DFT results

formula	space group	case	functional	remark	result
C (carbon)	#227	pair made of the H interstitial and B on a lattice site (Hᵢ–B_C), total magnetization (μB): 0 for q = 0, 1 for q = -1	r2SCAN meta-GGA	the pair isn't bound at some charges; one vibration describes it poorly; from an extrapolated curve; such barriers missed their lab check, and real ones can be far lower	ΔE_b for electron capture, q = 0 (classical, from potential energy curves along the configuration coordinate) 2.26 eV
AlN (aluminum nitride)	-	pair made of Hf substituting for Al and Ca substituting for Al (HfAl–CaAl), charge +1, spin 1/2, about C1 symmetry, nucleus: N with 4 Al at 1.85 to 1.90 Å, 2.78 Å from the atom with the most spin	DD-PBE0 on HSE06 geometries	-	isotropic part of the nitrogen-14 hyperfine tensor 3.35 MHz; dipolar hyperfine coupling T of ¹⁴N (A∥ = A_iso + 2T) 3.08 MHz; ¹⁴N quadrupole coupling constant e²qQ/h 0.10 MHz; net unpaired spin inside the atomic Voronoi polyhedron 0.053 electrons
4H-SiC(000-1), with one H on each top C atom, after adsorbing 1.0 HCl per nm²	-	0.98 nm² cell	r²SCAN+rVV10	a rebuilt layer, which a real surface needn't reach; on the hexagonally stacked one of this polytype's two terraces	average Bader charge on added Cl atoms coordinated to 1 Si -0.81 e; mean length of the Cl-Si bonds formed by added Cl with Si coordination number 1 2.124 Å
isolated W_ad on Pt(111) with a 1/4 ML S adlayer	-	-	transition-state theory on RPBE	not checked against measurements; it has partly or wholly broken a bond of the surface; the added element's arrangement is assumed; the prefactor is assumed, and may be tenfold off	hop frequency per pathway in the easiest direction at 25 °C 7.0 s⁻¹; hop frequency per pathway in the easiest direction at 100 °C 2200 s⁻¹; hop frequency per pathway in the easiest direction at 250 °C 1.7e+06 s⁻¹; hop frequency per pathway in the easiest direction at 400 °C 7.1e+07 s⁻¹
NbC (niobium carbide)	#225	Ti substituting for Nb (TiNb)	r2SCAN meta-GGA	not checked against measurements	defect formation energy of dissolved Ti, chemical potentials fixed by bulk Ti and bulk Nb -0.93 eV
single H atom on the Ru(0001) surface bearing 1.9 MeC(NMe)2 per nm²	-	1.59 nm² cell, Me-amd: N,N'-dimethylacetamidinate	optB88-vdW//rev-vdW-DF2	the same calculation in rev-vdW-DF2 missed its lab check on clean surfaces; the clean surface's cell may differ in width	ΔΔE_ads vs. clean surface (positive = weaker binding) -0.02 eV
ZnO (zinc oxide)	-	pair made of F substituting for O and Ag substituting for Zn (FO–AgZn), charge +1, spin 1/2, about Cs symmetry, nucleus: Ag with 3 O at 2.05 to 2.14 Å, part of the defect and with the most spin	DD-PBE0 on HSE06 geometries	-	net unpaired spin inside the atomic Voronoi polyhedron 0.422 electrons
baddeleyite-type hafnium oxide	-	oxygen divacancy (VO–VO), O sites with 4 Hf ligands, mean bond length 2.20 Å, and 3 Hf ligands, mean bond length 2.08 Å, net spin moment 1 μB when the charge is +1 and 0 μB when it is 0	r²SCAN + one-dimensional multiphonon theory with HSE06 coupling	other routes probably dominate; depends on where the coupling is taken; such values missed their lab check badly, and real capture can be far faster	σ_n(T = 300 K) for direct multiphonon capture of an electron at a defect of charge +1 1.2e-15 cm²
bare TiN(100)	-	one impact of a neutral 5 eV O atom, incident along the normal, aimed at a point 0.1 Å from the highest Ti atom, on a line that passes 0.10 Å from Ti 0.2 Å below the top and 0.10 Å from N 2.2 Å below the top, slab at 0 K, depths below the host's highest atom, negative above it	r²SCAN molecular dynamics	one trajectory, not a mean	projectile depth at 1.1 fs -3.01 Å; projectile depth at 8.7 fs -2.38 Å; projectile depth at 15.4 fs -1.74 Å; projectile depth at 22.5 fs -1.18 Å; projectile depth at 25.3 fs -1.30 Å; projectile depth at 33.6 fs -1.96 Å
a-In–Ga–Zn–O with cation ratio In:Ga:Zn = 4:2:3	-	hydroxyl's O at interstitial H (charge +1)	r²SCAN with half a core hole	such values missed their lab check; a learned potential made the glass; some sites aren't minima in HSE06; some sites include a lasting rearrangement of the glass	centroid of the O K-edge X-ray absorption spectrum between 528 and 548 eV, broadened by 1 eV, aligned to the experimental peak of ZnO and averaged over 24 sites 540.00 eV; normalized first moment of the O K-edge XAS over 528–548 eV (1 eV broadening, energy axis aligned to the experimental ZnO peak, lowest of 24 sites) 539.55 eV; spectral centre of mass of the O K-edge absorption (528 to 548 eV, 1 eV smearing, calibrated using the measured peak of ZnO, maximum among 24 sites) 540.37 eV; 1σ width of the distribution of O K-edge spectral centroids over 24 absorbing sites 0.21 eV; centre of gravity of the oxygen K-edge absorption spectrum in the range 528–548 eV (broadened by 1 eV, calibrated to the experimental ZnO peak), mean for the 6 sites with 2 In and 1 Zn nearest neighbours 540.08 eV
HfSiO4	I41/amd	vanadium (V, which isn't a vacancy) on Hf's site, charge 0, spin 1/2, about D2d symmetry, nucleus: O with 1 Si at 1.63 Å, 1 V at 2.05 Å and 1 Hf at 2.27 Å, 2.05 Å from the atom with the most spin, mean of 4 alike	HSE06 hybrid DFT	the sign means little, as η is near 1	eQV_zz/h at the ¹⁷O nucleus -4.27 MHz; quadrupolar asymmetry parameter η_Q 0.91
2×1-reconstructed Si(100) slab with both atoms of every dimer singly H-terminated	-	C atom (in C7H9Mn; bonded to 2 H and 2 C) of the adsorbed product of the step Si-H* + Mn(EtCp)2 → Si-Mn(EtCp)* + EtCpH, adsorbed at a surface density of 0.85 × 10¹⁴ per cm²	HSE06 ΔSCF on r²SCAN+rVV10 geometries	not checked against measurements; the free molecule's spin state is unsure; the product may have lower forms	C 1s CLS relative to C coordinated to 4 H in an isolated CH₄ molecule -0.81 eV